Simulation summary

Calculations on BaPd2Sn5 (Immm, orthorhombic) with r2SCAN yield a field gradient Vzz (Ba) of 0.90 ×10²¹ V/m², a field gradient's asymmetry (Ba) of 0.80, a quadrupole coupling size (Ba) of 5.14 MHz, a highest NQR line (Ba) of 2.83 MHz, a field gradient Vzz (Pd) of 1.69 ×10²¹ V/m² and a field gradient's asymmetry (Pd) of 0.05.